Calculations on Mg₂Zn₃S₄Se [I4̄m2] with PBEsol+D3(BJ) (remark: doubtful) yield a hole conductivity effective mass (directional harmonic mean) of 0.464 mₑ.